GeIrLi₄ (Immm) | r2SCAN | resistivity at 300 K of a square wire 8 nm wide in r2SCAN 13.1 μΩ cm
AlSi₃Y₂ (P-6m2) | r2SCAN | density 4.06 g/cm³ | cohesive energy 4.90 eV/atom | states at Fermi level 0.522 per eV per atom
NiP₂ (P2₁/c) | r2SCAN | magnetic moment 0.00 μB/atom
Bi₂LiSb (P4/mmm) | r2SCAN+rVV10, for the best-conducting or the mean polarisation | energy of the lowest plasmon for the best-conducting or the mean polarisation 4.77 eV
In₅Sr₉ (P4/mmm), wavelength: 555, thickness: 10 | PBEsol | yellowness b* 6 | chroma C* 6 | share of sunlight that a flat surface absorbs 36 % | transmittance of daylight through a film 10 nm thick 48 % | width of the hyperbolic range of photon energy 0.00 eV | contrast of the reflectance between polarisations at 555 nm 11 points
Li₂Se₄SnZn (Pc) | the Wannier-Mott model (on r2SCAN's masses and permittivity) | radius of the exciton by the Wannier-Mott model 14.0 Å | binding energy of the exciton by the Wannier-Mott model 0.095 eV
NaVMoO6 (P-1) | r2SCAN | density 3.81 g/cm³ | energy above competing phases -10 meV/atom | cohesive energy 5.49 eV/atom
CuRb₃Se₄Ti (P2/c), temperature: 200 | Boltzmann equation in PET-OMAD, on a structure that the potential relaxed and DFT didn't | share of the lattice thermal conductivity that is tunnelling between modes at 200 K by the Boltzmann equation in a learned potential 38 % | share of the heat-carrying phonons' scattering that is by four-phonon collisions at 200 K by the Boltzmann equation in a learned potential 16 % | free path beyond which half of the heat is carried at 200 K by the Boltzmann equation in a learned potential 2.5 nm
ZrRuBi (F-43m) | PBEsol with the coupling to phonons | Sommerfeld coefficient γ 16.60 mJ/(mol K²)
F₆Mg₂NaRb (I4mm) | PBEsol | electronic permittivity 2.10 | lowest optical vibration at Γ -53 cm⁻¹ | highest vibration at Γ, with the longitudinal shift 548 cm⁻¹
Cl₂CsGaS (Immm) | r2SCAN | calculated band gap 3.95 eV
Rb2Au3 (Immm) | r2SCAN | magnetic moment 0.00 μB/atom